C12H16Br2 (P2_1/c) | r2SCAN+rVV10 | b-axis hole mass mh,b: 1.3 mₑ | mh* (2° from a*): 3.4 mₑ
S2O6I2F2 (P2_12_12_1) | r2SCAN+rVV10 | b-axis hole mass mh,b: 4.8 mₑ | effective hole mass parallel to a: 23 mₑ
Bi3SnO7 (C2221) | r²SCAN | effective hole mass parallel to a: 2.4 mₑ | effective mass of holes in the c direction: 8.7 mₑ | b-axis hole mass mh,b: 12 mₑ
Cs3PbHg2Cl9 (P-3m1) | r2SCAN+rVV10 | m* of holes parallel to the (001) plane: 0.49 mₑ | effective mass of holes in the c direction: 0.50 mₑ